Computed values

rev-vdW-DF2 run on B1 ZrC finished: electronic density of states near the Fermi level (within about 0.4 eV) = 0.156 states/eV per atom